Simulation summary

(100)-oriented Au5 Mn2 surface (C2/m), film 13.5 angstroms in thickness
functional: PBEsol
DOS near EF (about ±0.2 eV): 0.392 states/eV per atom
spin polarization around the Fermi energy: -24.05 %
largest single-site spin moment (m_max): 3.967 μB

(100)-oriented C49 TiSi2 surface (Cmcm), film 7.1 angstroms in thickness
functional: LDA
DOS near EF (about ±0.2 eV): 0.584 states/eV per atom

(11-20)-oriented Hf1 N2 Nb1 surface (P-6m2), film 6.1 angstroms in thickness
functional: PBE
DOS near EF (about ±0.2 eV): 0.499 states/eV per atom

(110)-oriented Cr1 Mo2 surface (I4/mmm), film 8.7 angstroms in thickness
functional: PBEsol
remark: doubtful
DOS near EF (about ±0.2 eV): 1.014 states/eV per atom

HfNbC2, (11-20) film, about 8 Å thick ({110} on the underlying cubic axes), with W for the outermost Nb
functional: PBE
DOS near EF (about ±0.2 eV): 0.347 states/eV per atom

(100)-oriented C2 Ge1 Si3 surface (I-4m2), film 4.9 angstroms in thickness
functional: PBEsol
DOS near EF (about ±0.2 eV): 0.329 states/eV per atom

Mg3Cd (P63/mmc), (10-11) surface, 11.0 Å film
functional: LDA (VWN)
remark: doubtful
DOS near EF (about ±0.2 eV): 0.500 states/eV per atom

TaWN2 (P3m1), (11-20) surface, 9.0 Å film
functional: LDA
DOS near EF (about ±0.2 eV): 0.425 states/eV per atom

(100)-oriented Ca1 Ge2 Mn2 surface (I4/mmm), film 7.9 angstroms in thickness
functional: PBE
DOS near EF (about ±0.2 eV): 0.594 states/eV per atom
spin polarization around the Fermi energy: -23.34 %
largest single-site spin moment (m_max): 3.154 μB

(10-10)-oriented N6 Nb1 Ta5 surface (P-62m), film 4.5 angstroms in thickness
functional: r2SCAN
DOS near EF (about ±0.2 eV): 0.843 states/eV per atom

(11-20)-oriented Hf1 N2 W1 surface (P-6m2), film 4.4 angstroms in thickness
functional: PBE
DOS near EF (about ±0.2 eV): 0.811 states/eV per atom

(100)-oriented Cu1 Se2 surface (Pnnm), film 10.0 angstroms in thickness
functional: PBEsol
DOS near EF (about ±0.2 eV): 0.565 states/eV per atom

(110)-oriented beta-NiH surface, film 15.8 angstroms in thickness
functional: PBE
remark: doubtful
DOS near EF (about ±0.2 eV): 0.511 states/eV per atom

LaAlGe (I41md), (110) surface, 7.6 Å film
functional: PBE
DOS near EF (about ±0.2 eV): 0.478 states/eV per atom

(11-20)-oriented Ag1 In1 Ni1 surface (P3m1), film 8.9 angstroms in thickness
functional: PBEsol
DOS near EF (about ±0.2 eV): 0.517 states/eV per atom

(11-20)-oriented Co1 Pd1 surface (R-3m), film 9.2 angstroms in thickness
functional: PBE
DOS near EF (about ±0.2 eV): 1.230 states/eV per atom
spin polarization around the Fermi energy: -71.37 %
largest single-site spin moment (m_max): 2.030 μB

Al2 Pt1, film, in (110) orientation,, approximately 8 Å thick
functional: PBEsol
DOS near EF (about ±0.2 eV): 0.436 states/eV per atom

(10-10)-oriented NiAs-type BiNi surface (P63/mmc), film 10.7 angstroms in thickness
functional: PW91
DOS near EF (about ±0.2 eV): 0.685 states/eV per atom

Ga2 In1 P1 Sb2 (P3m1)
functional: PBE
DOS near EF (about ±0.2 eV): 0.102 states/eV per atom

La1 Ni2 P2 (I4/mmm)
functional: r2SCAN
DOS near EF (about ±0.2 eV): 0.393 states/eV per atom

(10-10)-oriented hexagonal ReB2 surface (P63/mmc), film 10.1 angstroms in thickness
functional: r2SCAN
DOS near EF (about ±0.2 eV): 0.258 states/eV per atom

(110)-oriented Ge1 Ni2 Si1 surface (Pmm2), film 4.6 angstroms in thickness
functional: LDA
DOS near EF (about ±0.2 eV): 0.389 states/eV per atom

AuCuSn2 (P-3m1), (10-10) surface, 11.0 Å film
functional: PBEsol
DOS near EF (about ±0.2 eV): 0.437 states/eV per atom

(001)-oriented bcc Fe surface, film 7.1 angstroms in thickness
functional: PBE
DOS near EF (about ±0.2 eV): 1.095 states/eV per atom
spin polarization around the Fermi energy: -42.45 %
largest single-site spin moment (m_max): 2.924 μB